Simulation summary

When HfNb2O6 in P42/mnm is calculated with r2SCAN, the density is 7.01 g/cm³, the E_hull (compound itself excluded from the hull) is 78 meV atom⁻¹ and the cohesive energy is 7.08 eV/atom.

We ran r2SCAN on a (10-10)-oriented surface of Cu3AgO4 in P-6m2, hexagonal (remark: may be polar) and found that its E_surf is 0.8 J/m^2.

We ran r2SCAN+rVV10 on a (103)-oriented surface of ZrSe in I41md, tetragonal and found that its E_surf is 1.6 J/m^2.

When Al59Mo10Ti11 in P2/m, monoclinic is calculated with r2SCAN, the bulk modulus K is 133 GPa.

We ran HSE06 on BaBeSi2S6 in I4/mcm and found that its calculated bandgap energy is 4.2 eV.

We ran r2SCAN on the (010) surface of CdZn3O4 in Pmn21 and found that its E_surf is 1.0 J/m^2.

We ran r2SCAN+rVV10 on Nb2BiS4 in Imm2, orthorhombic and found that its E_form is -1.1 eV/atom.

We ran r2SCAN+D4 on AuGe16F31 in P1, triclinic and found that its mean atomic volume is 16 Å^3/atom.

We ran r2SCAN+U on Mo2FeBa3O12 in C2/c, monoclinic and found that its net spin moment is 0.0 μ_B/atom.

When CrNa2Ge8Te11 in P1, triclinic is calculated with r2SCAN, the mean atomic volume is 28 Å^3/atom.

When a (010)-oriented surface of Ga2PtLa in Cmcm, orthorhombic (slab: large) is calculated with RPBE, the C adsorption energy (RPBE) is 2.98 eV, the RPBE-calculated adsorption energy E_ads for CO is -0.81 eV and the RPBE ΔΔE_ads (C − CO) is 3.79 eV.

When SnMgLi2Se4 in Aem2, orthorhombic is calculated with r2SCAN+rVV10, the E_form is -1.1 eV/atom.

We ran r2SCAN on Ga2Cd2Ni3 in I4/mmm, tetragonal and found that its mean atomic volume is 14 Å^3/atom.

When a (103)-oriented surface of Cu2La2SrO7 in I4mm, tetragonal is calculated with r2SCAN (remark: may be polar), the E_surf is 1.3 J/m^2.

When CaCdTe2 in R-3m is calculated with HSE06, the calculated bandgap energy is 1.4 eV.

We ran the study of adsorption in HSE06+D4 (starting from r2SCAN's structures) on a (0001)-oriented surface of Au3Ti3C2 in R-3m, rhombohedral and found that its ΔE_O* (HSE06+D4) is 2.91 eV.

We ran the study of doping limits (r2SCAN, against HSE06's band edges) on wurtzite GaAs in P63mc and found that its EC − EF at the n-type doping limit is -0.25 eV, its E_pin(p-type) − E_VBM is -0.99 eV and its min(n-type doping limit below CBM, p-type doping limit above VBM) is -0.99 eV.

When ordered NaSn1.5Ge0.5As2 in Cm, monoclinic is calculated with r2SCAN+rVV10, the net spin moment is 0.0 μ_B/atom.

We ran r2SCAN on Hf3Tl4O12 in P-1, triclinic and found that its bulk modulus K is 145 GPa.

We ran HSE06 on FeCa3O4 in Cm, monoclinic and found that its calculated bandgap energy is 3.2 eV.

We ran HSE06 on InPtZrLi in F-43m, cubic and found that its calculated bandgap energy is 1.4 eV.

We ran r2SCAN on In2Ni3Fe3N2 in R-3m, rhombohedral and found that its net spin moment is 0.2 μ_B/atom.

We ran the study of adsorption in HSE06+D4 (starting from r2SCAN's structures) on a (100)-oriented surface of Cu2SrO4 in Pbcm, orthorhombic (slab: large) (remark: at this coverage) and found that its energy of adsorption of OH from the D4-corrected HSE06 hybrid functional is 2.14 eV.

We ran HSE06+TS (on r2SCAN+rVV10's structures) on LiSn2O6H3 in Cm, monoclinic (scheme: MBD-FI, parts: layers) (remark: unreliable with an alkali metal) and found that its E_exf (HSE06+TS) is 92.7 meV Å⁻².

We ran r2SCAN on ordered Hf0.25Zr0.75C in Pm-3m, cubic and found that its bulk modulus K is 234 GPa.

When a (0001)-oriented surface of TaHf3NaC3Se2 in R3m, rhombohedral is calculated with the study of adsorption in HSE06+D4 (starting from r2SCAN's structures) (remark: on one of two sides that nearly tie), the ΔE_O* (HSE06+D4) is 1.85 eV.

We ran r2SCAN+rVV10 on Cs7AsTe2 in Cm, monoclinic and found that its E_form is -0.9 eV/atom.

When CrGaO4 in C2/m, monoclinic is calculated with r2SCAN, the mean atomic volume is 12 Å^3/atom.

When Ta2Pt2Cu3O12 in Pn-3, cubic is calculated with r2SCAN+U, the mean atomic volume is 11 Å^3/atom.

When PaCuBa2O6 in Fm-3m, cubic is calculated with r2SCAN, the E_form is -2.8 eV/atom.

We ran r2SCAN on a (010)-oriented surface of PdMg7Cu16Si8Se24S8 in Cm, monoclinic and found that its E_surf is 0.6 J/m^2.

When K16B8O21 in P1 is calculated with HSE06, the net spin moment is 0.0 μ_B/atom.